Calculated properties

According to LDA, Ga4PN3 (space group P-43m) has an atomic volume of 13.0 Å^3/atom.